First-principles data

[GGA-PBE] RuSe2 (Pnnm), I substituting for Se, 12.5% I: lattice constant a = 5.055 Å, lattice constant b = 6.092 Å, lattice constant c = 3.834 Å, mean distance from the doped site to its 4 nearest neighbours = 2.671 Å, change in volume per atom = 5.460 %
[r²SCAN] C54 TiSi2 (Fddd), (001) surface, 17.0 Å film: work function = 3.59 eV; vs experimental value: TiSi2 (Fddd): work function = 4 eV (approximate mid-value of reported values)
[GGA-PBE] TiZrSi4 (010) (Amm2, no. 38), slab thickness = 3.6 Å: work function = 4.40 eV
[GGA-PBE] FePd (11-20) (R-3m, no. 166), slab thickness = 6.8 Å: density of states within about 0.2 eV of the Fermi level = 1.015 states/eV per atom, spin polarisation near the Fermi level = -56.41 %, largest spin moment on one atom = 3.044 μB
[GGA-PBE] SiGe (Imm2, no. 44), Al_{Si} center (site 1 of 3), substituted fraction x = 1/15: calculated widest gap near the Fermi level = 0.437 eV, calculated gap between filled and empty levels = 0.000 eV; vs experimental value: Si0.5Ge0.5 (alloy, amorphous): optical gap = 1.45 eV (film, hydrogenated a-Si,Ge:H, about 50 at.% Ge, glow discharge, Tauc plot)
[HSE06@PBE] SnSi2Ge3 (I-4m2, no. 119): calculated band gap = 0.76 eV
[WC] SnSiO4 (P21212), (010) surface, 4.9 Å film (remark: doubtful: it includes the strain energy of another functional's geometry): surface energy = 1.16 J/m²
[LDA] Ga2InAs3 (010) (Imm2, no. 44), slab thickness = 12.2 Å: surface energy = 0.76 J/m²